- the gas-phase dissociation LaI2(OH) → LaI(OH) + I: ωB97M-V//ωB97X-D3(BJ) (remark: not checked against measurements) bond dissociation energy at 0 K 3.95 eV
- unimolecular decomposition of OsCl4(g) to OsCl3(g) and Cl(g): CCSD(T)//ωB97X-D3(BJ) (remark: not checked against measurements; a ground state's spin is unsure) bond dissociation energy at 0 K 2.72 eV
- gas-phase dissociation MoMeCl4 → MoCl4 + CH3: PBE0-D3(BJ)//ωB97X-D3(BJ) (remark: not checked against measurements) bond dissociation energy at 0 K 0.96 eV
- unimolecular decomposition of SiOClBr(g) to SiOBr(g) and Cl(g): B2GP-PLYP-D3(BJ)//ωB97X-D3(BJ) (remark: not checked against measurements) bond dissociation energy at 0 K 4.18 eV
- gas-phase dissociation nOctSH → CH2CH2CH2CH2CH2CH2SH + C2H5, parent molecule: 1-octanethiol: B2GP-PLYP-D3(BJ)//ωB97X-D3(BJ) (remark: not checked against measurements) bond dissociation energy at 0 K 3.64 eV
- unimolecular decomposition of CH2(SiCl3)2(g) to SiCl3CH2SiCl2(g) and Cl(g), parent molecule: bis(trichlorosilyl)methane: CCSD(T)//ωB97X-D3(BJ) (remark: not checked against measurements) bond dissociation energy at 0 K 4.78 eV
- the gas-phase dissociation W(NtBu)(NMe2)2 → W(NMe2)2 + NtBu: r²SCAN-D4//ωB97X-D3(BJ) (remark: not checked against measurements; a ground state's spin is unsure) bond dissociation energy at 0 K 5.88 eV
- the gas-phase dissociation SeEt2 → SeEt + C2H5: B2GP-PLYP-D3(BJ)//ωB97X-D3(BJ) (remark: not checked against measurements) bond dissociation energy at 0 K 2.52 eV
- the gas-phase dissociation GaH(NH2) → GaH + NH2: CCSD(T)//ωB97X-D3(BJ) (remark: not checked against measurements) bond dissociation energy at 0 K 2.16 eV
- the gas-phase dissociation AlMeF2 → AlMeF + F: r²SCAN-D4//ωB97X-D3(BJ) (remark: not checked against measurements) bond dissociation energy at 0 K 6.67 eV
- unimolecular decomposition of RuCl3Br(g) to RuCl2Br(g) and Cl(g): PBE0-D3(BJ)//ωB97X-D3(BJ) (remark: not checked against measurements; a ground state's spin is unsure) bond dissociation energy at 0 K 2.43 eV
- gas-phase dissociation MoOCl(OEt) → MoOCl + OEt: ωB97M-V//ωB97X-D3(BJ) (remark: not checked against measurements; a structure keeps a stray imaginary mode) bond dissociation energy at 0 K 4.07 eV
- unimolecular decomposition of OF2(g) to OF(g) and F(g): PBE0-D3(BJ)//ωB97X-D3(BJ) (remark: not checked against measurements) bond dissociation energy at 0 K 1.54 eV
- unimolecular gas-phase decomposition of SnH3(SiH3) to SnH3 + SiH3: r²SCAN-D4//ωB97X-D3(BJ) (remark: not checked against measurements) bond dissociation energy at 0 K 2.64 eV
- gas-phase dissociation HfCl3(NHMe) → HfCl2(NHMe) + Cl: PBE0-D3(BJ)//ωB97X-D3(BJ) (remark: not checked against measurements) bond dissociation energy at 0 K 5.24 eV
- the gas-phase dissociation Sn(allyl)2 → Sn(allyl) + allyl: ωB97M-V//ωB97X-D3(BJ) (remark: not checked against measurements) bond dissociation energy at 0 K 1.82 eV
- gas-phase dissociation BiPh2 → BiPh + Ph: PBE0-D3(BJ)//ωB97X-D3(BJ) (remark: not checked against measurements) bond dissociation energy at 0 K 2.21 eV
- unimolecular decomposition of AlH(PH3)(g) to Al(PH3)(g) and H(g): CCSD(T)//ωB97X-D3(BJ) (remark: not checked against measurements) bond dissociation energy at 0 K 3.01 eV
- unimolecular gas-phase decomposition of V(OH)3 to V(OH)2 + OH: ωB97M-V//ωB97X-D3(BJ) (remark: not checked against measurements) bond dissociation energy at 0 K 3.91 eV
- unimolecular gas-phase decomposition of InH3(AsH3) to InH3 + AsH3: r²SCAN-D4//ωB97X-D3(BJ) (remark: not checked against measurements) bond dissociation energy at 0 K 0.34 eV
- the gas-phase dissociation MoCl4(NEtMe) → MoCl3(NEtMe) + Cl: ωB97M-V//ωB97X-D3(BJ) (remark: not checked against measurements) bond dissociation energy at 0 K 2.21 eV
- the gas-phase dissociation TiH3(SH) → TiH3 + SH: PBE0-D3(BJ)//ωB97X-D3(BJ) (remark: not checked against measurements) bond dissociation energy at 0 K 3.20 eV
- gas-phase dissociation AlCl(NHtBu) → Al(NHtBu) + Cl: PBE0-D3(BJ)//ωB97X-D3(BJ) (remark: not checked against measurements) bond dissociation energy at 0 K 3.45 eV
- the gas-phase dissociation MnBr → Mn + Br: CCSD(T)//ωB97X-D3(BJ) (remark: not checked against measurements; includes a large, rough spin-orbit shift) bond dissociation energy at 0 K 2.87 eV